Computed values

Crystal & Symmetry & System & Method & Remark & Result \\
\hline
TiS3 & P21/m & W substituting for Ti, 1 in 8 & HSE06+D3(BJ) & - & computed gap between filled and empty levels 0.646 eV \\
hexagonal KCrO₂ & P6₃/mmc & v_Cr⁰ defect, 32-atom supercell & HSE12 & not the ground state & computed gap between filled and empty levels 0.927 eV; net spin moment of the cell 18 μB; largest spin moment on one atom 2.662 μB \\
monoclinic SnSi₂N₄ & Cc & v_Sn⁰ defect, 28-atom supercell & HSE06 & - & computed gap between filled and empty levels 1.661 eV; net spin moment of the cell 4 μB; largest spin moment on one atom 0.607 μB \\
monoclinic SnGeSSe₃ & P2₁/m & - & vdW-DF3-opt1 & - & computed gap between filled and empty levels 0.000 eV \\
cubic CaLaAuSn & F4̄3m & Au_Ca⁰ defect, 32-atom supercell & PBEsol & - & computed gap between filled and empty levels 0.000 eV \\
L12 Pd₃Sn & Pm3̄m & Ag_Pd defect, 1 of 24 replaced & vdW-DF2 & - & computed gap between filled and empty levels 0.000 eV \\
SbI3Cl8 & P-1 & Se substituting for I (next to 2 I), 11.1% Se & LDA & - & computed gap between filled and empty levels 0.126 eV \\
triclinic ordered CdS₀.₅Se₀.₅ & P1̄ & As_Se defect (site 2 of 2), 1 of 9 replaced & r²SCAN & - & computed gap between filled and empty levels 0.000 eV \\
Tl3FeCl5 & Fmmm & - & HSE06 & - & computed gap between filled and empty levels 3.160 eV; largest spin moment on one atom 3.581 μB \\
monoclinic LiLa₂RuO₆ & P2₁/c & v_La⁰ defect, 40-atom supercell & HSE06 & not the ground state & computed gap between filled and empty levels 0.904 eV; net spin moment of the cell 9 μB; largest spin moment on one atom 1.747 μB \\
monoclinic IrS₂O₈ & C2/m & Cl_O defect (site 1 of 3), 1 of 24 replaced & r2SCAN50 & - & computed gap between filled and empty levels 4.106 eV; net spin moment of the cell 2 μB; largest spin moment on one atom 0.680 μB \\
monoclinic Si₂CN₄ & Pc & Fe_Si defect, 1 of 8 replaced & r2SCANh & - & computed gap between filled and empty levels 0.642 eV; net spin moment of the cell 4 μB; largest spin moment on one atom 3.895 μB \\
trigonal InSb & P3m1 & Pd_In defect, 1 of 18 replaced & r2SCAN+rVV10 & - & computed gap between filled and empty levels 0.000 eV \\
monoclinic MgCdIn₄O₈ & C2/m & v_In⁰ defect (4-fold site), 28-atom supercell & RS-DDH & - & computed gap between filled and empty levels 0.812 eV; net spin moment of the cell 3 μB; largest spin moment on one atom 0.669 μB \\
ScAsSe & I4/mmm & neutral C interstitial, 30-atom cell & LDA & - & computed gap between filled and empty levels 0.000 eV \\
Bi3Sb3O3AsS5 & Cm & close pair & HSE06+D3(BJ) & - & computed gap between filled and empty levels 0.000 eV \\